Simulation summary

compound, symmetry, case, functional, E_form [eV]
Sr2CaPd3Sb4, P-4m2, "neutral strontium vacancy defect, vs. pure elements, 30 atoms/cell", DFT-r2SCAN, 3.46